Ga₃Pd₂ (space group P3̄m1) was studied in r2SCAN, where its electrical resistivity at 300 K equals 18.0 μΩ cm.
Within r2SCAN, CaGe₃ (space group I4/mmm) is found to have an electrical resistivity at 300 K of 52.0 μΩ cm.